Computed values

We ran DFT-r2SCAN on Mg at the (112̄2)[11̄00] symmetric tilt boundary in hexagonal close-packed Ru (substitutional (Ru replaced), solute loading 4.23 atoms per nm²) and found that its shortest Mg-Ru distance is 2.65 Å, its Bader charge of the Mg solute is 1.59 e and its expansion normal to the boundary, relative to the clean one is 0.04 Å.